DFT results

When Co4Ni3 (Cm) is calculated with DFT-PBEsol, the ⟨d⟩ from the Co site to its 12 NNs is 2.445 angstrom.